DFT results

crystal	space group	case	theory	result
cubic LiHfIrSn	No. 216	-	PET-OMat-S (machine-learned potential)	lowest optical phonon at the zone centre (negative if imaginary) 138.6 cm⁻¹
tetragonal Ti6Zn2AlIn3	No. 107	-	DFT-PBEsol	lowest optical phonon at the zone centre (negative if imaginary) 87.26 cm⁻¹
KLa2NbO6	C2/m	+3% biaxial strain in the (010) plane, other dimensions held	DFT (r2SCAN)	lowest optical phonon at the zone centre (negative if imaginary) 79.87 cm⁻¹
double perovskite Cs2NaLuBr6	-	-	PET-MAD-S 1.6+D3(BJ) (machine-learned potential)	lowest optical phonon at the zone centre (negative if imaginary) -35.00 cm⁻¹
monoclinic GaIn3As4	No. 10	at 3 GPa	DFT (r2SCAN)	lowest optical phonon at the zone centre (negative if imaginary) 36.42 cm⁻¹
1T-PtTe2	-	+0.75% shear strain between [1-100] and [11-20]	DFT (r2SCAN)	lowest optical phonon at the zone centre (negative if imaginary) 109.7 cm⁻¹
cubic AgBC4N4	No. 215	+2.25% uniaxial strain along [111]	DFT-PBEsol	lowest optical phonon at the zone centre (negative if imaginary) 53.21 cm⁻¹; mean electronic relative permittivity 2.625; long-wavelength refractive index (mean over directions) 1.620; birefringence (extraordinary less ordinary index) 0.020
Ba2AuCu	R3m	-	DFT (r2SCAN)	lowest optical phonon at the zone centre (negative if imaginary) 47.02 cm⁻¹
cubic Rh4Sn3Pb5	No. 215	+1.2% uniaxial strain along [110]	SevenNet-l3i5 (machine-learned potential)	lowest optical phonon at the zone centre (negative if imaginary) 29.03 cm⁻¹
orthorhombic Sc2Cd	No. 63	-	PET-OMat-S (machine-learned potential)	lowest optical phonon at the zone centre (negative if imaginary) 42.34 cm⁻¹
rhombohedral AuAgCl6	No. 148	-1.5% biaxial strain in the (0001) plane, other dimensions held	DFT-PBEsol	lowest optical phonon at the zone centre (negative if imaginary) 56.11 cm⁻¹
cubic Ir2ZnGe	No. 225	-	DFT-PBEsol	lowest optical phonon at the zone centre (negative if imaginary) 140.6 cm⁻¹; electrons' mean free path at 300 K 15.79 nm
orthorhombic Ti2ZrMoC4	No. 47	-	DFT-PBEsol	lowest optical phonon at the zone centre (negative if imaginary) 159.9 cm⁻¹
monoclinic Nb2Ta3	No. 12	-	hybrid DFT (HSE06)	lowest optical phonon at the zone centre (negative if imaginary) 66.10 cm⁻¹
Ta2Nb	I4/mmm	-	HSE03+SOC	lowest optical phonon at the zone centre (negative if imaginary) 129.9 cm⁻¹
rhombohedral CsRb2InI6	No. 146	on the lattice of CsRb2YI6	DFT-PBEsol	lowest optical phonon at the zone centre (negative if imaginary) 24.52 cm⁻¹; mean electronic relative permittivity 3.279; long-wavelength refractive index (mean over directions) 1.811